Simulation summary

## Ti3Nb2Mn5 (Cmcm)
DFT (r2SCAN) results
largest atomic moment: 2.85 μB
magnetisation: 0.26 T
size of the spin polarisation at Fermi level: 9 %